Computed values

At the PBEsol level, Ni2Pd in P-3m1 shows an E_f of 0.08 eV per atom. According to r2SCAN, a neutral Ga-on-Si antisite in BaCaGa2Si2 in P63/mmc (36-atom cell, from the pure elements) has a ΔE_f of -0.20 eV. At the r2SCAN level, In3Mg4 in Immm shows an average DOS within approximately ±0.2 eV of the Fermi level of 0.375 states/eV per atom. At the r2SCAN level, Ti substituting for Nb (12-fold site) in Nb2B3 in C2/c (sublattice concentration 1/20) shows a cell length a of 3.304 Å, a unit cell dimension b of 19.47 Å, a c lattice constant of 3.124 Å, an average distance from the impurity site to the 12 nearest atoms of 2.430 Å and a change in cell volume per atom of -0.373 %. According to PET-OMat-S+D3(BJ) (machine-learned potential), a neutral P-on-Al antisite (site 2 of 2) in Ga3Al4P7 in R3 (28-atom cell, from the pure elements) has a ΔE_f of 2.92 eV. At the PBEsol level, a (0001)-oriented surface of Ag3Te in P63/mmc (7.1-Å-thick slab) shows a surface energy γ of 0.62 J m-2. At the r2SCAN level, a (10-10)-oriented film of AgAu5 (approximately 9 Å in thickness, {11-20}-oriented in the parent hexagonal frame, nickel in place of the outermost gold) (remark: doubtful) shows a magnetic moment per atom of 0.33 μB per atom. According to SG4, a (010)-oriented film of In5Ge (≈8 Å thick, In → Al substitution at the outermost In sites) has a work function φ of 4.08 eV.